Calculated properties

Crystal, Symmetry, Case, Functional, Remark, Result
β-ZrF4(100), -, "ligand transfer F* + Al(CH3)2(OCH3) → OCH3* + AlF(CH3)2, which hands OCH3 to a top Zr atom (originally bonded to 6 F), 1.54 nm² cell", rev-vdW-DF2//r2SCAN+rVV10, r2SCAN+rVV10 missed its lab check on barriers; a higher saddle may lie on the way; a lower path may exist; a more strongly bound state lies off this path, "E_a,overall (largest rise from any state to a later one, incl. desorption) 1.45 eV"
oxygen vacancy in 3:1:2 amorphous In-Hf-Zn oxide (In:Hf:Zn cation ratio), -, "mean over sites, E_F = E_CBM, vs. ½O2", HSE06 (relaxed in HSE06), a learned potential made the glass; not checked against measurements, formation energy in charge state +2 3.17 eV
the reaction Ir(C2H4)2(acac)(g) + 7/2 O2(g) → Ir(s) + 9 CO(g) + 15/2 H2(g), -, acac: acetylacetonate, CCSD(T) with measured sublimation enthalpies, -, Δ_rH(298 K) -7.85 eV
Si–O bond-breaking reaction of the SiO2 model cluster Si(OSiH3)2(OH)-OH with HF and H3PO4 in water, -, "microsolvated by 3 additional H2O, c(preassociated etchant) = 1 mol/L, associative path", ωB97M-V/SMD//B3LYP-D4, this method missed its lab check, gas-phase electronic term ΔE‡_gas of the Gibbs energy of activation at 25 °C -73.4 kJ/mol; continuum solvation contribution to the Gibbs energy of activation at 25 °C 52.8 kJ/mol; zero-point energy contribution to the Gibbs free energy of activation at 25 °C 15.1 kJ/mol; thermal enthalpy term in the activation free energy at 25 °C -5.9 kJ/mol; entropic barrier −TΔS‡ at 25 °C 71.0 kJ/mol
ZrSiO4, I41/amd, "Mo on Zr's site, in the growth that favours it most, with chemical potentials relative to the elements of -2.09 eV for Mo and -7.24 eV for Zr", r2SCAN with HSE06 band edges, not checked against measurements, defect formation energy of the +2 charge state for E_F at the valence band edge -3.36 eV; defect formation energy of the +1 charge state for E_F at the valence band edge -1.39 eV; defect formation energy of the 0 charge state for E_F at the valence band edge 1.74 eV; defect formation energy of the -1 charge state for E_F at the valence band edge 6.13 eV; defect formation energy of the -2 charge state for E_F at the valence band edge 13.50 eV; formation energy (E_F = E_g/2) 1.74 eV
hydroxylated alpha-phase Al2O3 (0001) with 15.3 × 10¹⁴ bridging OH groups per cm², -, "C atom (in a molecule with no bond to the surface; bonded to 2 H and 2 C; one of 2 alike) of intact adsorbed (benzene)(1,3-cyclohexadiene)ruthenium, adsorption density 0.73 nm⁻²", PBEsol ΔSCF on r2SCAN+rVV10 geometries, "its lab check passed, but had no case like this", "C 1s core-level binding energy (CLBE, from the surface's pre-adsorption vacuum level, aligned to one measured peak) 289.10 eV"
Nb4N3, #139, "Ti solute, element-rich limits at μ_i = μ_i(pure element) or where a vacancy formation energy reaches zero, other compounds neglected", r2SCAN, this method missed its lab check, "equilibrium activation energy for diffusion by the Nb vacancy mechanism, relative to its most stable site (Nb-rich limit) 5.17 eV; Q (V_Nb mechanism, equilibrium, N-rich, from the most stable site) 3.54 eV"
fluorinated (111)-oriented slab of bixbyite In2O3 with 3.4 × 10¹⁴ fluorine atoms per cm², -, "ligand transfer F* + Al(C2H5)3 → C2H5* + AlF(C2H5)2, which hands C2H5 to a top In atom (originally bonded to 3 O and 3 F), cell area 1.78 nm²", r2SCAN+rVV10, this method missed its lab check on barriers; a higher saddle may lie on the way; a lower path may exist; the barrier may be largely the molecule's release from another site; the reagent may bind far more strongly at the surface's O, "reaction barrier with respect to the adsorbed reactant 1.29 eV; E_a,overall (largest rise from any state to a later one, incl. desorption) 2.59 eV"
Co, #225, "atomic oxygen adsorbed on the (111) surface, O in an hcp site at the close-packed B-type step (triangular microfacet) of unreconstructed vicinal (332), coordinated to 1 step-edge Co and 2 terrace Co, terrace width 11.3 Å, one O per 7.3 Å of step", PBEsol, -, magnetic moment on the O atom 0.1 μ_B
8-formula-unit SrZrO3 perovskite supercell with 1 Ga substituted for Zr and 1 F for O, -, "0 K clamped monodomain response, lowest-energy atomic arrangement found, zero-stress geometry in P1, axes a_pc ≤ b_pc ≤ c_pc", PBEsol, "the same calculation in r2SCAN+rVV10 missed its lab check; the cell is polar, so this may be a frozen ferroelectric's response", directionally averaged static relative permittivity ε_r 33.6; static dielectric constant ε_0 in the a direction 31.3; total (electronic + ionic) dielectric constant along b 31.3; c-axis static dielectric constant 38.2
(2×1) Ge(100) with one bromine atom chemisorbed on each atom of the surface dimers, -, "etch step (*Ge)2(*GeBr)GeBr + NH3(g) → (*Ge)2(*GeBr)Ge(NH2) + HBr(g) (NH3 replacing Br), in-plane cell area of 1.28 nm²", r2SCAN+rVV10, this method missed its lab check on barriers; a higher saddle may lie on the way; no saddle was found, "reaction barrier measured from the adsorbed initial state 0.98 eV; effective activation energy E_a,eff (largest rise from any state to any subsequent state, desorption included) 0.98 eV"
gaseous BMe2(dmp), -, name: (3-dimethylaminopropyl)dimethylborane, G0W0@ωB97X-D3(BJ)//ωB97X-D3(BJ), -, "E_B of occupied level 7 (numbered from the HOMO, degenerate levels grouped) 12.7 eV; E_B of occupied level 8 (numbered from the HOMO, degenerate levels grouped) 12.8 eV; E_B of occupied level 9 (numbered from the HOMO, degenerate levels grouped) 13.2 eV; E_B of occupied level 10 (numbered from the HOMO, degenerate levels grouped) 13.5 eV; E_B of occupied level 11 (numbered from the HOMO, degenerate levels grouped) 14.0 eV; E_B of occupied level 12 (numbered from the HOMO, degenerate levels grouped) 14.5 eV"
"SiO2(101) (α-cristobalite, 4.9 single silanols/nm²)", -, "band of the symmetric Hf-O stretch of O bonded to C and Hf (mixed with the O-C stretch of CH3 bonded to O; one mode per cell) at the reacting site after the step O-Hf(OMe)3* + H2O → O-Hf(OH)(OMe)2* + MeOH (earlier: Hf(OMe)4 monomer binds at O-H and loses OMe as MeOH), simulation cell of 1.6 nm²", PBEsol, "such values missed their lab check in r2SCAN+rVV10; the product may have lower forms; less sure, as it couples to atoms that were held", harm. freq. 498 1/cm
a single Ta adatom on Ni(111) under 1.5% of biaxial tension, -, -, r2SCAN+rVV10, not checked against measurements, lowest-barrier direction's hop activation energy 0.158 eV
H at a subsurface interstitial site of the Si/Ti-terminated Ti5Si3(0001) surface, -, "2.1 hydrogen atoms per nm², in the most stable of the sites lying up to 2.15 Å under the surface", RPBE on rescaled rev-vdW-DF2 geometries, the same calculation in rev-vdW-DF2 missed its lab check on pure metals, reaction energy ΔE for 1/2 H2(g) → absorbed H (ΔE < 0 exothermic) -0.33 eV; energy referenced to hydrogen adsorbed on the surface 0.84 eV
m-HfO2, -, "sulfur-on-oxygen substitution adjacent to a silicon-on-hafnium substitution, charge +1, spin 1/2, on the O site with 4 Hf at a mean 2.20 Å, about C1 symmetry, nucleus: O with 3 Hf at 2.04 to 2.18 Å, 2.74 Å from the atom with the most spin", r2SCAN on HSE06 geometries, this charge is never the stable one, ¹⁷O nuclear quadrupole coupling e²Qq/h 1.07 MHz; atomic spin population (Voronoi partitioning) 0.013 electrons